Simulation summary

Task: estimate the transition-state theory on optB88-vdW//r²SCAN+rVV10 result for the reaction OH* + OctSH → C8H17S* + H2O (OctSH = 1-octanethiol) on a-Al2O3 (7.2 OH/nm²) (lateral cell area 2.22 nm², under 10 Pa of gas) (remark: r2SCAN+rVV10 missed its lab check on sticking probabilities; a lower path may exist; one patch of a glass that a learned potential made; the slab has a lower form).
Answer: base-10 logarithm of the per-site net rate in s⁻¹ at 150 °C, assuming no competing reactions -1.0, base-10 logarithm of the per-site net rate in s⁻¹ at 250 °C, assuming no competing reactions -0.4, base-10 logarithm of the per-site net rate in s⁻¹ at 350 °C, assuming no competing reactions -0.9 and base-10 logarithm of the per-site net rate in s⁻¹ at 450 °C, assuming no competing reactions -1.2

Q: What does transition-state theory on optB88-vdW//r²SCAN+rVV10 give for the reaction [C2H5O]* + Mo(NtBu)2(NMe2)2 → NMe2* + [C2H5O]Mo(NtBu)2(NMe2) (Mo(NtBu)2(NMe2)2 = bis(tert-butylimido)bis(dimethylamido)molybdenum) at a full inhibitor layer of ethanol (bound by EtOH → C2H5O* + ½ H2; 5.9 per nm²), less one molecule per cell, on bare molybdenum(110) (lateral cell area 1.54 nm², under 10 Pa of gas) (remark: not checked against measurements; a lower path may exist; an unconfirmed saddle; the reference layer relaxed to a lower form; with estimated vibrations)?
A: The base-10 logarithm of the per-site net rate in s⁻¹ at 150 °C, assuming no competing reactions is -27.9, the base-10 logarithm of the per-site net rate in s⁻¹ at 250 °C, assuming no competing reactions is -23.8 and the base-10 logarithm of the per-site net rate in s⁻¹ at 350 °C, assuming no competing reactions is -20.9.

Q: What does transition-state theory on optB88-vdW//r²SCAN+rVV10 give for the reaction [C5H7O2]* + Hf(NEtMe)4 → NEtMe* + [C5H7O2]Hf(NEtMe)3 (Hf(NEtMe)4 = tetrakis(ethylmethylamido)hafnium) at a full inhibitor layer of acetylacetone (enol) (bound by Hacac + NH2* → C5H7O2* + NH3; 3.4 per nm²) on a-Si3N4 with 4.3 NH2/nm² and 4.3 NH/nm² (lateral cell area 1.16 nm², under 10 Pa of gas) (remark: not checked against measurements; from a constrained structure, not a true saddle; its edge-sharing tetrahedra may be unusually reactive; one patch of a glass that a learned potential made; other bonds change too; the final products' energy is unknown; the slab has a lower form; with estimated vibrations)?
A: The base-10 logarithm of the per-site net rate in s⁻¹ at 150 °C, assuming no competing reactions is -61.5, the base-10 logarithm of the per-site net rate in s⁻¹ at 250 °C, assuming no competing reactions is -50.7 and the base-10 logarithm of the per-site net rate in s⁻¹ at 350 °C, assuming no competing reactions is -43.3.

Q: What does transition-state theory on r²SCAN+rVV10 give for the reaction [C5H8N2]H* + RuO4 → [C5H8N2]ORuO2(OH)* at a full inhibitor layer of 1,3-dimethylimidazol-2-ylidene (bound by IMe + H* → C5H9N2*; 0.7 per nm²) on a-SiO2 (4.1 OH/nm²) (lateral cell area 1.45 nm², under 10 Pa of gas) (remark: not checked against measurements; one patch of a glass that a learned potential made; the slab has a lower form; with estimated vibrations)?
A: The base-10 logarithm of the per-site net rate in s⁻¹ at 150 °C, assuming no competing reactions is -5.1, the base-10 logarithm of the per-site net rate in s⁻¹ at 250 °C, assuming no competing reactions is -4.1 and the base-10 logarithm of the per-site net rate in s⁻¹ at 350 °C, assuming no competing reactions is -3.4.

Task: estimate the transition-state theory on optB88-vdW//r²SCAN+rVV10 result for the reaction [C5H7O2]* + MoO2Cl2 → Cl* + [C5H7O2]MoO2Cl* at a full inhibitor layer of acetylacetone (enol) (bound by Hacac → C5H7O2* + ½ H2; 2.7 per nm²) on bare W(110) (1.48 nm² cell, gas at 10 Pa) (remark: not checked against measurements; an unconfirmed saddle; the product can fall back, so it assumes a further step that takes 1 s; the top may be a constrained point on the way into the layer; with estimated vibrations).
Answer: base-10 logarithm of the per-site net rate in s⁻¹ at 250 °C, assuming no competing reactions -13.5, base-10 logarithm of the per-site net rate in s⁻¹ at 400 °C, assuming no competing reactions -13.7 and base-10 logarithm of the per-site net rate in s⁻¹ at 550 °C, assuming no competing reactions -13.7

Task: estimate the transition-state theory on rev-vdW-DF2//r²SCAN+rVV10 result for the reaction HfCp(NMe2)3 → Hf(C5H5)(NMe2)2* + NMe2* (HfCp(NMe2)3 = (cyclopentadienyl)tris(dimethylamido)hafnium) at a full inhibitor layer of thiophene (bound by thiophene → C4H4S*; 2.5 per nm²), less one molecule per cell, on bare ruthenium(0001) (lateral cell area 1.57 nm², under 10 Pa of gas) (remark: not checked against measurements; no saddle was found; the product can fall back, so it assumes a further step that takes 1 s; the products lie above the transition state; with estimated vibrations).
Answer: base-10 logarithm of the per-site net rate in s⁻¹ at 150 °C, assuming no competing reactions -19.0, base-10 logarithm of the per-site net rate in s⁻¹ at 250 °C, assuming no competing reactions -19.3 and base-10 logarithm of the per-site net rate in s⁻¹ at 350 °C, assuming no competing reactions -19.4

Task: estimate the transition-state theory on r²SCAN+rVV10 result for the reaction HfCp(NMe2)3 → C11H22HfN3* + H* (by C-H scission; HfCp(NMe2)3 = (cyclopentadienyl)tris(dimethylamido)hafnium) at a full inhibitor layer of 1-hexyne (bound by BuCCH → C6H9* + ½ H2; 6.1 per nm²) on bare copper(111) (lateral cell area 1.48 nm², under 10 Pa of gas) (remark: not checked against measurements; a surface atom is drawn up, over an unknown barrier; from a constrained structure, not a true saddle; the final products' energy is unknown; with estimated vibrations).
Answer: base-10 logarithm of the per-site net rate in s⁻¹ at 150 °C, assuming no competing reactions -53.3, base-10 logarithm of the per-site net rate in s⁻¹ at 250 °C, assuming no competing reactions -43.6 and base-10 logarithm of the per-site net rate in s⁻¹ at 350 °C, assuming no competing reactions -37.0

Task: estimate the transition-state theory on r²SCAN+rVV10 result for the reaction O-H* + MoOF4 → O-MoF4(OH)* on TiN(111), with a full layer of O in the places of the next N, and H on one O in three (0.93 nm² cell, gas at 10 Pa) (remark: this method missed its lab check on sticking probabilities; crowded by its periodic images; the adsorbed molecule is an ion; the product can fall back, so it assumes a further step that takes 1 s).
Answer: base-10 logarithm of the per-site net rate in s⁻¹ at 150 °C, assuming no competing reactions -3.9, base-10 logarithm of the per-site net rate in s⁻¹ at 250 °C, assuming no competing reactions -3.3, base-10 logarithm of the per-site net rate in s⁻¹ at 350 °C, assuming no competing reactions -2.9 and base-10 logarithm of the per-site net rate in s⁻¹ at 450 °C, assuming no competing reactions -3.5

Q: What does transition-state theory on HSE06-D3(BJ)//r²SCAN+rVV10 give for the reaction Si-H* + Si2H6 → Si-SiH3* + SiH4 on Si(110), with one H on each top Si atom (1.25 nm² cell, gas at 10 Pa) (remark: r2SCAN+rVV10 missed its lab check on sticking probabilities)?
A: The base-10 logarithm of the per-site net rate in s⁻¹ at 150 °C, assuming no competing reactions is -23.1, the base-10 logarithm of the per-site net rate in s⁻¹ at 250 °C, assuming no competing reactions is -18.5, the base-10 logarithm of the per-site net rate in s⁻¹ at 350 °C, assuming no competing reactions is -15.4 and the base-10 logarithm of the per-site net rate in s⁻¹ at 450 °C, assuming no competing reactions is -13.1.

Q: What does transition-state theory on optB88-vdW//r²SCAN+rVV10 give for the reaction MoO2Cl2 → MoOCl2* + O* on bare cobalt(0001) (lateral cell area 0.84 nm², under 10 Pa of gas) (remark: r2SCAN+rVV10 missed its lab check on sticking probabilities; the product can fall back, so it assumes a further step that takes 1 s; the product is barely a minimum; with estimated vibrations)?
A: The base-10 logarithm of the per-site net rate in s⁻¹ at 150 °C, assuming no competing reactions is -7.2, the base-10 logarithm of the per-site net rate in s⁻¹ at 250 °C, assuming no competing reactions is -5.8, the base-10 logarithm of the per-site net rate in s⁻¹ at 350 °C, assuming no competing reactions is -4.8 and the base-10 logarithm of the per-site net rate in s⁻¹ at 450 °C, assuming no competing reactions is -4.2.

Task: estimate the transition-state theory on rev-vdW-DF2//r²SCAN+rVV10 result for the reaction O-H* + Ru(EtCp)2 → O-Ru(EtCp)* + EtCpH (Ru(EtCp)2 = bis(ethylcyclopentadienyl)ruthenium) at a full inhibitor layer of trimethoxy(propyl)silane (bound by Si(nPr)(OMe)3 + H* → SiC5H13O2* + CH4O; 2.5 per nm²), less one molecule per cell, on a-HfO2 (6.7 OH/nm²) (lateral cell area 1.19 nm², under 10 Pa of gas) (remark: not checked against measurements; a surface atom is drawn up, over an unknown barrier; an unconfirmed saddle; one patch of a glass that a learned potential made; the separated products may be too high; with estimated vibrations).
Answer: base-10 logarithm of the per-site net rate in s⁻¹ at 150 °C, assuming no competing reactions -31.1, base-10 logarithm of the per-site net rate in s⁻¹ at 250 °C, assuming no competing reactions -24.5 and base-10 logarithm of the per-site net rate in s⁻¹ at 350 °C, assuming no competing reactions -20.4

Task: estimate the transition-state theory on optB88-vdW//r²SCAN+rVV10 result for the reaction C3H9OSi* + H2 → C3H10OSi + H* at a full inhibitor layer of (dimethylamino)trimethylsilane (bound by SiMe3(NMe2) + H* → SiC3H9* + C2H7N; 2.7 per nm²) on a-WO3 with 4.1 OH/nm² (W native oxide model) (lateral cell area 1.46 nm², under 10 Pa of gas) (remark: r2SCAN+rVV10 missed its lab check on layers' densities and losses; one patch of a glass that a learned potential made; the loss may only thin the layer; with estimated vibrations).
Answer: base-10 logarithm of the per-site net rate in s⁻¹ at 150 °C, assuming no competing reactions -25.3, base-10 logarithm of the per-site net rate in s⁻¹ at 250 °C, assuming no competing reactions -20.1, base-10 logarithm of the per-site net rate in s⁻¹ at 350 °C, assuming no competing reactions -16.5 and base-10 logarithm of the per-site net rate in s⁻¹ at 450 °C, assuming no competing reactions -13.9